gas-phase dissociative ionization e⁻ + Pt(CO)3(PMe3) → Pt(CO)2(PMe3) + CO⁺ + 2 e⁻ / r2SCAN-D4//ωB97X-D3(BJ) (remark: not checked against measurements) / E_th (thermochemical, 0 K): 14.84 eV
Pd-doped Rh(111) (one substitutional dopant, site 2.2 Å below the surface) / rev-vdW-DF2 / vertical offset of Pd above the highest atoms of the clean substrate: -2.16 Å / off-center displacement of Pd: 0.01 Å / shortest d(Pd–Rh): 2.69 Å / QTAIM charge of Pd: -0.05 e / maximum host-atom displacement: 0.03 Å
Ru2Al3 (space group I4/mmm), Au on Al's site, the lowest of the inequivalent sites / DFT (r2SCAN) (remark: not checked against measurements) / heat of solution of gold (references: bulk Au and bulk Al): 2.37 eV
gaseous Mg(OH)(Me-amd)⁺, doublet, cation of: (N,N'-dimethylacetamidinato)(hydroxo)magnesium / ωB97X-D3(BJ) / Mg–O interatomic distance: 1.738 Å / magnesium–nitrogen distance (centre to ligand): 2.124 Å / ∠N–Mg–N: 62 degrees / θ_N-Mg-O: 149 degrees
amorphous In-Ga oxide (In:Ga = 1:2), O atom (bonded to 1 In and 2 Ga; 3.13 Å from the defect) at an O vacancy (charge +2; the missing O was bonded to 2 In and 1 Ga; nearest metals Ga at 2.1 Å, In at 2.2 Å, In at 2.4 Å, Ga at 2.9 Å and Ga at 3.4 Å) / DFT (r2SCAN) (remark: such values missed their lab check; a learned potential made the glass) / oxygen-17 quadrupolar coupling C_Q: 4.67 MHz / η (EFG): 0.25
a free-standing (101) film of 6 cation layers cut from tetragonal (P42/nmc) HfO2, indexed on a 3.6 × 3.6 × 5.2 Å cell, bare, doped with 2 In for Hf and 1 O vacancy per 45 Å² cell, dopants in the middle layers / LDA on r2SCAN+rVV10 geometries (remark: not checked against measurements; the doped film is only metastable; includes a rearrangement of a face) / solution energy per In from bixbyite-type (C-type) In2O3, precipitating monoclinic HfO2: 0.633 eV per In / absolute difference in vacuum-level step between the doped and undoped films: 0.23 eV
bond cleavage in N2O* yielding NO* and N* on the (111) facet of Ir after preadsorption of 1.9 C5H4Et per nm², 1.61 nm² cell / RPBE//rev-vdW-DF2 / E_TS − E(gas-phase reactant): 0.90 eV
magnesium aluminate spinel, Al-site Zr / DD-RSH-CAM (remark: this method missed its lab check on levels) / free-to-bound emission linewidth at 300 K (hole capture in charge state 0): 0.80 eV